According to HISS, TaVAsP in Imm2 has a density of states within about 0.2 eV of the Fermi energy of 0.143 states/eV per atom.

At the r2SCAN level, Cs2KLuCl6 in Fm-3m shows a calculated band gap of 5.97 eV.

At the LDA level, Mn3Ru in Pm-3m (remark: doubtful) shows a volume of 10.9 Å3/atom.

At the HSE06 level, Tl2SCl6 in Fm-3m shows a calculated band gap of 2.98 eV.

At the HSE06 level, Zn2Ge2P2SbAs in P1 (+1.6% biaxial strain in the (001) plane) shows a calculated smallest valence-to-conduction band gap at the same k-point of 1.052 eV, an elastic strain energy of 3.945 meV/atom and an average in-plane stress (tensile positive) of 1.699 GPa.

At the LDA level, Sn3Pb5O12 in P1 (remark: doubtful: it includes the strain energy of another functional's geometry) shows a ΔH_mix relative to Pb2O3 (P21/c) and Sn2O3 (P21/c) of -58.59 meV/atom.

At the PBEsol level, LiNi2Si in Fm-3m shows a lowest ω_opt(Γ) (< 0 if imaginary) of 202.7 cm^-1, an e-ph coupling constant of 0.267 and an electron mean free path at 300 K of 13.95 nm.

At the TM level, AgSO4 in P-1 ((010) in-plane biaxial strain of +3%) shows a density of states within about 0.4 eV of the Fermi energy of 0.316 states/eV per atom.

According to SevenNet-l3i5 (machine-learned potential), Lu3TaO7 in C2221 has a lowest ω_opt(Γ) (< 0 if imaginary) of 58.11 cm^-1.

At the MACE-MPA-0 (machine-learned potential) level, Ga4P3As in R-3m (remark: without LO-TO splitting) shows a highest optical phonon frequency at Γ of 213 cm^-1.

According to LDA, MgZrIrIn in F-43m ((001) in-plane biaxial strain of -1.5%) has an elastic strain energy of 2.444 meV/atom and an average in-plane stress (tensile positive) of -1.475 GPa.

At the PET-OMAD-S (machine-learned potential) level, Co2N in Pnnm ((001) in-plane biaxial strain of +2.4%) (remark: without LO-TO splitting) shows a highest optical phonon frequency at Γ of 606 cm^-1.